At the rev-vdW-DF2 level, Ru3As2 (ruthenium arsenide) [P-3m1] (remark: doubtful: it includes the strain energy of another functional's geometry) shows a formation energy per atom of 0.06 eV atom⁻¹. At the MACE-MPA-0 (machine-learned potential) level, NaScS2 [P3m1] shows a formation energy per atom of -1.74 eV atom⁻¹. According to DFT-r2SCAN, ordered RhAl0.5Ga0.5 [Fm-3m] (SL with (m, n) = (1, 1)) has a formation energy per atom of -0.95 eV atom⁻¹. According to DFT-r2SCAN, intermetallic MoIrCo2 [Amm2] has a formation energy per atom of -0.07 eV atom⁻¹. At the DFT-r2SCAN level, Mn2Al4GaGe (manganese aluminum gallium germanide) [P-3m1] (SL with (m, n) = (2, 2)) (remark: doubtful) shows a formation energy per atom of -0.08 eV atom⁻¹. According to WC, PbBa8GeP2 [P4/mmm] (SL with (m, n) = (1, 1)) (remark: doubtful: it includes the strain energy of another functional's geometry) has a formation energy per atom of -0.66 eV atom⁻¹. At the MACE-MPA-0 (machine-learned potential) level, SnPb2MgSe2S2 [P21/m] (SL with (m, n) = (2, 2)) shows a formation energy per atom of -0.68 eV atom⁻¹. According to DFT-r2SCAN, CeCoGeH [P4/nmm] has a formation energy per atom of -0.62 eV atom⁻¹.